Q: What does r2SCAN+U give for rhombohedral BaNi2(AsO4)2 (R-3)?
A: The absolute value of eQV_zz/h at the nickel nucleus is 0.538 MHz, the max. NQR freq. (Ni) is 0.269 MHz, the V_zz(As) is -6.75 ×10²¹ V/m², the EFG asymmetry parameter η at the As site is 0.00, the absolute value of eQV_zz/h at the arsenic nucleus is 50.7 MHz and the max. NQR freq. (As) is 25.4 MHz.

Q: What does r2SCAN give for monoclinic Sc8Cu2In (C2/m)?
A: The 3d-projected local density of states at the Fermi level per eV per scandium atom is 0.70, the 3d-projected local density of states at the Fermi level per eV per copper atom is 0.064, the 5s-projected local density of states at the Fermi level per eV per indium atom is 0.015 and the 5p-projected local density of states at the Fermi level per eV per indium atom is 0.26.

Q: What does HSE06 give for rhombohedral CdAlSbSe (R3m)?
A: The computed E_g^dir is 1.27 eV, the computed SOC-corrected band gap is 1.06 eV and the computed minimum vertical band gap in the presence of SOC is 1.06 eV.

Task: estimate the r2SCAN+rVV10 result for monoclinic Tl3GeF7 (Cm).
Answer: E_hull 36 meV/atom, cohesive energy per atom 3.92 eV per atom, ρ 6.90 g/cm³ and DFT+SOC formation energy -2.293 eV per atom

Task: estimate the r2SCAN result for hexagonal MnMoN2 (P6_3/mmc).
Answer: Curie–Weiss temperature -921 K

Q: What does r2SCAN shifted to the HSE06 gap give for monoclinic CaS3O10 (P2_1/c)?
A: The direct optical absorption onset E_onset at 1 μm⁻¹ is 7.74 eV, the computed onset–gap separation (E_onset − E_gap) is 0.46 eV, the direct optical absorption onset E_onset at 10 μm⁻¹ is 8.62 eV, the α_dir(589 nm) is 0.00 per μm and the ideal PCE at 0.5 μm absorber thickness (direct transitions only) is 0.0 %.

Task: estimate the r2SCAN result for tetragonal Ca2PtCu3Ga4 (P-4m2).
Answer: average volume per atom 17.6 Å^3/atom

Q: What does r2SCAN give for monoclinic Y2RuSn2 (C2/m)?
A: The resistivity–mean free path product along the worst axis is 61.7 ×10⁻¹⁶ Ω m².

Task: estimate the r2SCAN+rVV10 result for Ge5Te6 (C2/m).
Answer: average volume per atom 26.9 Å^3/atom

Task: estimate the r2SCAN result for rhombohedral BaPt2Au (R-3m).
Answer: reflectance at a wavelength of 450 nm 43 %, reflectance at a wavelength of 550 nm 48 %, reflectance at a wavelength of 633 nm 55 % and reflectance at a wavelength of 650 nm 55 %

Q: What does r2SCAN give for orthorhombic SrLaGa3 (Cmcm)?
A: The D(E_F) is 0.51 per eV per atom.

Q: What does r2SCAN give for SrNi2Ir3 (P6/mmm)?
A: The reflectance at a wavelength of 450 nm is 72 %, the reflectance at a wavelength of 550 nm is 67 %, the reflectance at a wavelength of 633 nm is 65 % and the reflectance at a wavelength of 650 nm is 65 %.

Q: What does HSE06 give for NaLiRuF6 (C2/c)?
A: The computed energy gap is 2.54 eV.

Q: What does r2SCAN give for RhPSe (Pmn21)?
A: The electron DOS mass m_de is 0.83 m₀, the effective DOS N_c (T = 300 K) is 1.9e+19 cm^-3, the CB1–CB2 separation is 0.00 eV, the m_h is 0.37 m₀, the effective hole mass for density of states calculations is 0.59 m₀ and the valence-band effective DOS at 300 K is 1.1e+19 cm^-3.

Task: estimate the r2SCAN result for orthorhombic V2Ni (Fmmm).
Answer: L* (CIELAB colour) 81, CIELAB a* (+ red, − green) 2, CIELAB b* 5 and C* (CIELAB color) 5

Task: estimate the r2SCAN+rVV10 result for monoclinic KTlHg2Cl6 (C2/c).
Answer: average volume per atom 28.4 Å^3/atom